DFT results

[GLLB-SC] trigonal I7Nb3Te (P3m1), uniaxially strained by +1.6% along [11-20]: computed band gap = 1.0 eV
[GAM] rhombohedral titanium vanadium carbide TiV3C3 (R3m), under biaxial strain of +3% in the (0001) plane: computed band gap = 0.0 eV
[CAM-B3LYP] Rb6O2ClBr (Cmmm): computed band gap = 4.7 eV
[HSE06+D3(BJ)] C6Br3I3 (C2/c): computed band gap = 2.3 eV
[AM05] antiperovskite Sc3InN (Pm-3m), +1.5% uniaxial strain along [001]: computed band gap = 0.0 eV
[DFT-LDA] monoclinic S4TeTl2 (C2/m): computed band gap = 0.2 eV
[PBE0-1/3] orthorhombic Pb2STe (Pmc2_1): computed band gap = 1.2 eV
[r2SCAN meta-GGA] trigonal intermetallic Rh5Ni (P-3m1): computed band gap = 0.0 eV